DFT results

Cl-decorated V_O near the interface between the (001) face of monoclinic HfO2 and amorphous SiO2, 0.7 Å from interface 1, on the monoclinic HfO2 side / HISS (remark: one site in one model; not checked against measurements) / dissociation energy for release of a free Cl atom, defect charge q = 0 in both initial and final states: 2.21 eV / binding energy (positive if bound) relative to a free Cl atom (Fermi level at the CBM of monoclinic HfO2): 2.53 eV